| Formula | Symmetry | Case | Theory | Result | experiment |
|---|---|---|---|---|---|
| hexagonal Cr2Pt2N | P6_3/mmc, #194 | - | PBEsol | density 14.78 g/cm³; energy above competing phases 33 meV/atom; states at Fermi level 1.10 per eV per atom | - |
| hexagonal Ti16Ga7C8Br | P-6m2, #187 | - | r2SCAN | formation energy -0.85 eV per atom | - |
| tetragonal CuMn14S14At | I-4, #82 | - | r2SCAN+U | net magnetic moment 0.00 μB per atom | - |
| Li4CaGd4Mg3Si4O16F8 | P1 | - | r2SCAN | bulk modulus 116 GPa | - |
| tetragonal BaPb9W10O40 | I-4, #82 | - | r2SCAN | density 8.14 g/cm³; energy above competing phases 2 meV/atom; cohesive energy 5.84 eV/atom | - |
| rhombohedral CsHf8N10 | R-3m, #166 | - | r2SCAN+rVV10 | volume 14.4 Å³ per atom | - |
| SrY2Ga2O7 | I4/mmm | (102) surface | r2SCAN+rVV10 | surface energy 1.39 J/m² | - |
| tetragonal Pd4Ag4Au | I4/mmm, #139 | - | r2SCAN | density 12.04 g/cm³; energy above competing phases 6 meV/atom; cohesive energy 3.57 eV/atom; states at Fermi level 0.41 per eV per atom | - |
| PdF2-type nickel fluoride | - | - | r2SCAN+U | bulk modulus 140 GPa | NiF2 (P42/mnm): bulk modulus 119.75 GPa (298 K, isothermal) |
| tetragonal Li7TlGa8Te16(112) surface | P-4, #81 | - | r2SCAN | surface energy 0.28 J/m² | - |
| orthorhombic BaCaNF | Pmmn, #59 | - | HSE06 | formation energy -1.90 eV per atom | - |
| trigonal BaLa2Al2TiO9 | P3c1, #158 | - | r2SCAN | density 6.34 g/cm³; energy above competing phases 33 meV/atom; cohesive energy 6.67 eV/atom | - |